Computed values

TiTaCoAl (space group Pmmm), +3.38% shear strain between [001] and [100]
functional: PBE
density of states within about 0.2 eV of the Fermi level: 1.040 states/eV per atom
mean Fermi velocity: 3.372 10⁵ m/s
energy relative to the unstrained cell: 2.761 meV/atom
shear stress: 1.747 GPa